First-principles data

Mo2 Re1 Se8 W1 in Pmm2 by PBE+D3(BJ) => volume 19.6 Å³ per atom
Co3 Mn3 Pt2 in P4mm, ε_[110] = +2.4%, uniaxial by GGA-PBE (remark: not the ground state) => average transverse strain -0.763 %
S4 Se2 Sn2 Ti1 in P3m1 by PET-MAD-S 1.6+D3(BJ) (machine-learned potential) => elastic stiffness constant C$_{44}$ 10.84 GPa, Voigt-Reuss-Hill Poisson ratio ν$_{VRH}$ 0.253
Hf2 S6 Zr1, nanosheet, isotropic in-plane strain of -2% by GGA-PBE => calculated E$_{gap}$ 0.87 eV
Y4As2Se3 in P-6m2 by LDA => volume 26.0 Å³ per atom
F1 N1 Zr1 in F-43m, ε_[001] = -0.5%, uniaxial by GGA-PBEsol (remark: without LO-TO splitting) => ω$_{max}$(Γ) 530 cm⁻¹
Ba1 Hf1 O6 Sr1 Zr1 in R-3m, ε_[1-100] = -1%, uniaxial by PET-MAD-S 1.6 (machine-learned potential) => volume 14.3 Å³ per atom
Hf3ZrS8 in P-4m2 by SevenNet-0 (machine-learned potential) => volume 20.5 Å³ per atom
Cu2Mn5Si4O14 in P-1 by r²SCAN => max. atomic spin moment m$_s$ 4.530 μ_B
ZnAuAlO4 in R3m by MACE-MPA-0 (machine-learned potential) => enthalpy of formation -1.47 eV per atom
Al1 Ga1 In3 Sb5 in P1, Cm configuration, 42% heteroatomic pairs by GGA-PBE => calculated E$_{gap}$ 0.00 eV
Co2 Si2 Ti1 V1 in Pmn2$_1$, (001) plane strained biaxially by +1.5% by LDA => calculated E$_{gap}$ 0.00 eV